First-principles data

HSE06 run on AgP15 (P-1, triclinic), (1-10) surface, top layer P, then 2 P, 2 P, P and P, from the bulk band edges finished: electron affinity = 4.09 eV
HSE06 run on cubic GeTe (Fm-3m, cubic), (110) surface, top layer GeTe, then GeTe, from the bulk band edges finished: electron affinity = 3.91 eV [lab value: GeTe (R3m): electron affinity 4.2 eV (2e+20 carriers per cm³, from Al-Al2O3-GeTe junction, tunnelling)]